DFT results

BaZr4(PO4)6 (R-3), interstitial Ba, in the growth that favours it most; r2SCAN with HSE06 band edges (remark: further charges may be stable); formation energy with Fermi level at valence band top (charge +2): -7.61 eV; formation energy with Fermi level at valence band top (charge +1): -2.10 eV
RbSbS2 (P-1, no. 2), tellurium replacing antimony, 2i site at (0.28, 0.99, 0.59); DD-RSH-CAM; transition level above valence band (+1/-1): 1.77 eV; transition level below conduction band (+1/-1): 1.50 eV